{"formula": "cesium beryllium sulfide Cs2Be2S3", "sg": "C2/c", "xc": "r2SCAN+rVV10", "mh* (⊥ bc plane) [m₀]": 1.8, "hole mass parallel to the c-axis [m₀]": 2.1, "b-axis hole effective mass [m₀]": 7.2}